Computed values

Within hybrid DFT (HSE06), the point defect V_Si⁰ (site 1 of 3) in Ca2Cu4Si3P (No. 99) (30-atom supercell) is found to have a density of states within about 0.4 eV of the Fermi energy of 0.215 states/eV per atom.
Within DFT (r2SCAN), a (010)-oriented surface of CsRbPb2Bi2 (No. 44) (10.5 Å thin film) is found to have a γ_surf of 0.20 J m⁻².
CoRh3Sb8 (P1) was studied in DFT (PBEsol), where its cell volume per atom equals 21.1 Å³/atom.
HfIn7Bi8 (No. 5) (two dopants in close proximity) was studied in DFT (PBEsol), where its density of states within about 0.4 eV of the Fermi energy equals 0.504 states/eV per atom.
The (010) surface of NaBi2NbO6 (P21/c) (6.0 Å film) was studied in DFT (r2SCAN), where its CBM depth below vacuum equals 2.84 eV.
I substituting for S (site 3 of 3) in Rb2Ag4S3 (C2/m) (1 in 12) was studied in PET-OMat-S+D3(BJ) (machine-learned potential), where its substitution energy equals 0.11 eV.
Co2Pt6Ni (No. 69) was studied in EAM (force field), where its cell volume per atom equals 13.6 Å³/atom.
The point defect V_S⁰ in a sheet of Hf2TiS6 (36-atom supercell) was studied in HISS, where its calculated E_gap (HOMO-LUMO) equals 1.954 eV, its total magnetic moment per cell equals 2 Bohr magnetons and its largest atomic spin magnetic moment equals 0.835 Bohr magnetons.
The point defect Si_O in zircon-type GdVO4 (doped with 4.17% silicon) was studied in DFT (PBEsol), where its total magnetic moment per cell equals 43.97 Bohr magnetons and its largest atomic spin magnetic moment equals 6.882 Bohr magnetons.
A (001)-oriented surface of TaNb2Ge6 (No. 21) (6.7 Å thin film) was studied in DFT (r2SCAN), where its γ_surf equals 1.89 J m⁻².
Within DFT (PBEsol), Hf substituting for Nb in TaNb2MoCo8 (P-4m2) (1 in 4) is found to have a substitution energy of -0.51 eV.
Cs4HF3 (No. 221) was studied in DFT (r2SCAN), where its calculated max. energy gap near EF equals 3.178 eV and its calculated E_gap (HOMO-LUMO) equals 3.178 eV.